## bare W(100), one impact of a neutral 8 eV He atom, incident along the normal, on a line that passes 1.08 Å from W at the top and 1.44 Å from W 1.5 Å below the top, slab at 0 K, depths below the host's highest atom, negative above it
r2SCAN molecular dynamics results
remark: one trajectory, not a mean
kinetic energy of the target slab 0.7 fs into the simulation: 0.00 eV
kinetic energy of the target slab 4 fs into the simulation: 0.00 eV
kinetic energy of the target slab 7.3 fs into the simulation: 0.00 eV
kinetic energy of the target slab 10.7 fs into the simulation: 0.00 eV
kinetic energy of the target slab 14.7 fs into the simulation: 0.04 eV
kinetic energy of the target slab 19.2 fs into the simulation: 0.16 eV

## Si(100)-(2×1) surface with all dimers doubly occupied by Cl (one per dimer atom), one impact of a neutral 25 eV Ar atom, incident along the normal, on a line that passes 0.51 Å from Cl 1.9 Å above the top and 0.27 Å from Si at the top, slab at 0 K, depths below the host's highest atom, negative above it
r2SCAN molecular dynamics results
remark: one trajectory, not a mean
kinetic energy of the target slab 45.9 fs into the simulation: 18.95 eV
kinetic energy of the target slab 63.7 fs into the simulation: 15.32 eV
kinetic energy of the target slab 87.9 fs into the simulation: 11.37 eV
kinetic energy of the target slab 116 fs into the simulation: 8.58 eV
kinetic energy of the target slab 200 fs into the simulation: 8.04 eV
kinetic energy of the target slab 242 fs into the simulation: 8.29 eV